DFT results

## CoLa9 [P-3m1, trigonal]
r²SCAN results
density: 5.95 g/cm³
cohesive energy: 4.03 eV/atom
states at Fermi level: 0.92 per eV per atom

## Sn2HfBa3O9 [P-3m1, trigonal]
r²SCAN results
density: 7.55 g/cm³
energy above competing phases: -2 meV/atom
cohesive energy: 5.85 eV/atom

## PdTeBrCl [P-1, triclinic]
HSE06 results
theoretical least direct gap: 1.72 eV

## AlCr3B4 [Pmmm, orthorhombic]
r²SCAN results
remark: the magnetic order is undecided
net magnetic moment: 0.00 μB/atom

## mercury(I) oxide [P6122, hexagonal]
r2SCAN+rVV10 results
bulk modulus: 46 GPa

## Mn2C [Pnnm, orthorhombic], double counting: fixed, kelvin: 600
PBEsol+DMFT at 600 K with a fixed double counting, paramagnetic results
paramagnet's gap by DMFT: 0.0 eV
paramagnet's largest lasting local moment along one axis by DMFT: 1.9 μB
largest instantaneous local moment along one axis by DMFT: 2.66 μB

## CsK2Bi [F-43m]
r2SCAN+rVV10 results
density: 3.99 g/cm³
energy above competing phases: 96 meV/atom
cohesive energy: 1.75 eV/atom

## GeAs2O4F2 [P1, triclinic]
PBE results
net magnetic moment: 0.00 μB/atom

## Sn2InAgS6 [C2/c, monoclinic]
r²SCAN results
density: 4.66 g/cm³
energy above competing phases: 11 meV/atom
cohesive energy: 3.48 eV/atom

## PtTlRbO2 [Imm2, orthorhombic]
HSE06 results
theoretical least direct gap: 1.73 eV
density: 9.20 g/cm³

## Cr2OCl2 [C2/m, monoclinic]
r2SCAN+U results
density: 3.31 g/cm³
energy above competing phases: 178 meV/atom

## Lu5Cr3O12 [Pmc21]
r2SCAN+U results
formation energy: -3.35 eV/atom